Computed values

Crystal; Space group; Case; Theory; Remark; Slope of the formation energy with tensile biaxial strain in the (001) plane (charge 0) [meV/%]; Slope of the formation energy with tensile strain under uniaxial stress along [100] (charge 0) [meV/%]
rutile GeO2; P42/mnm; Al on Ge's site next to Si on Ge's site, in its lowest form at each charge; HSE06 hybrid DFT; "the supercell may bias an open shell's anisotropy; not checked against measurements"; 50; 14